Computed values

Formula & System & Functional & Remark & Energy of the initial state relative to the neutral dangling bond alone, H2 in the gas and an electron at the conduction edge of Si [eV] \\
\hline
threefold-coordinated Si atom bonded to two Si and one O, close to the HfO2/Si(001) interface & 0.6 Å into the Si from interface 2, the lower (001) face of Si against HfO2, total charge -1, reaction: Si-H + H in a bond of the channel → bare Si + H2 & r²SCAN & one path at one site in one model; the bonds that change differ from those named; an end point may not be fully relaxed; the reactants have a lower arrangement; the same calculation in HSE06 missed its lab check & -0.08 \\